DFT results

[TASK] RhCo3N in Pm-3m: near-Fermi-level density of states (DOS, window half-width ≈ 0.4 eV) = 0.819 states/eV per atom, spin polarization near E_F = -87.82 %, largest local magnetic moment (spin contribution) = 1.932 Bohr magnetons
[AM05] Sr2CoPtN in P4/mmm, neutral Sr-on-Pt antisite defect (Sr_Pt), 30-atom host supercell: near-Fermi-level density of states (DOS, window half-width ≈ 0.4 eV) = 0.469 states/eV per atom
[r2SCAN] Ni5Al3 in Cmmm: near-Fermi-level density of states (DOS, window half-width ≈ 0.4 eV) = 0.445 states/eV per atom
[optB88-vdW] Ta3Sn in Pm-3n: near-Fermi-level density of states (DOS, window half-width ≈ 0.4 eV) = 1.007 states/eV per atom
[PBEsol] TaMoN in P4/nmm, Sb replacing Mo (Sb_Mo), doped with 12.5% antimony: near-Fermi-level density of states (DOS, window half-width ≈ 0.4 eV) = 0.300 states/eV per atom
[mBEEF] Sc6RuP2 in P31m, Ti replacing Sc (Ti_Sc) (11-fold site), 1 of 18 replaced: near-Fermi-level density of states (DOS, window half-width ≈ 0.4 eV) = 0.891 states/eV per atom
[HSE06] Ti2Cr2CuTe8 in Imm2: near-Fermi-level density of states (DOS, window half-width ≈ 0.4 eV) = 0.223 states/eV per atom, spin polarization near E_F = 10.82 %, largest local magnetic moment (spin contribution) = 3.364 Bohr magnetons, formation energy referenced to the F-43m phases of Ti4CuTe8 and Cr4CuTe8 = -28.16 meV atom⁻¹
[r²SCAN+SOC] PtAu2Cu4 in I4/mmm, Ag replacing Pt (Ag_Pt), 1 of 4 replaced: near-Fermi-level density of states (DOS, window half-width ≈ 0.4 eV) = 0.311 states/eV per atom
[BEEF-vdW] L10 AuCu, Mo replacing Au (Mo_Au), 1 of 16 replaced: near-Fermi-level density of states (DOS, window half-width ≈ 0.4 eV) = 0.377 states/eV per atom
[HSE06] Ra2CuPoO6 in Fm-3m, neutral O vacancy, 40-atom cell: near-Fermi-level density of states (DOS, window half-width ≈ 0.4 eV) = 0.151 states/eV per atom
[r2SCAN] PtNiSi in P4/nmm: near-Fermi-level density of states (DOS, window half-width ≈ 0.4 eV) = 0.163 states/eV per atom
[HISS] Y2Pd3ZnSi4 in P-4m2, Ag substituting for Pd (4-fold site), 1 in 12: near-Fermi-level density of states (DOS, window half-width ≈ 0.4 eV) = 0.257 states/eV per atom